The (11-20) surface of Ga4C3 (R-3m) (8.4 Å film) was studied in PBE (remark: doubtful: it includes the strain energy of another functional's geometry), where its surface energy equals 1.28 J/m².